Computed values

## a-Si₃N₄ slab terminated by NH₂ (4.3 nm⁻²) and NH (4.3 nm⁻²), tetraisopropoxohafnium adsorbed on a full inhibitor layer of acetic acid (bound by AcOH + NH2* → C2H3O2* + NH3; 4.3 per nm²), less one molecule per cell,, 1.16 nm² cell
rev-vdW-DF2//r2SCAN+rVV10 results
remark: not checked against measurements; crowded by its periodic images; one patch of a glass that a learned potential made; the slab has a lower form
molecular adsorption energy (negative if bound): -1.12 eV

## amorphous SiO₂ surface with an OH density of 4.1 nm⁻², trimethylamine adsorbed, 1.45 nm² cell
r2SCAN+rVV10 results
remark: not checked against measurements; one patch of a glass that a learned potential made; the slab has a lower form
molecular adsorption energy (negative if bound): -1.02 eV